Within RPBE ΔSCF on r2SCAN+rVV10 geometries, a surface Ta atom (bonded to 5 N, and to O of the adsorbate; 0.5 Å below the adsorbate-free surface's top heavy atom; one of 2 alike) beside reacted H2O2 (split into 2 × OH (on Ta)) on bare, distorted (100) surface of cubic TaN (surface concentration Γ = 0.65 nm⁻²) (remark: its lab check passed, but had no case like this; the thin slab distorts; the surface is metastable, as it has a lower form; the slab is probably too thin, so it may be 0.4 eV off; other products may be lower) is found to have a XPS chemical shift of Ta 4f7/2 from the substrate component of 0.09 eV.